Computed values

Crystal; Symmetry; Case; experiment; Theory; Remark; γ_surf [J m-2]
Co-Ni-Cu compound Co2NiCu2; Immm; (001)-oriented surface, 6.2 Å film; -; DFT-r2SCAN; doubtful: it includes the strain energy of another functional's geometry; 2.76
Na3YCl6; R-3; (11-20) surface, 3.5 Å film; -; DFT-PBE; doubtful: it includes the strain energy of another functional's geometry; 0.26
rock-salt tantalum monocarbide(110) slab; -; 11.0 Å film; TaC (phase not stated): mean surface energy = 1.29 J/m² (1373 K); vdW-DF-C09; doubtful: it includes the strain energy of another functional's geometry; 3.93
ZnO; F-43m; (110) surface, 9.8 Å film; -; PBEsol+D3(BJ); doubtful: it includes the strain energy of another functional's geometry; 1.26